DFT results

Crystal	Symmetry	Functional	Calculated band gap [eV]
HfWO4	P-1	r²SCAN	0.72
ZnGaAlTe$_4$ (zinc gallium aluminum telluride)	I$\bar{4}$	HSE	1.79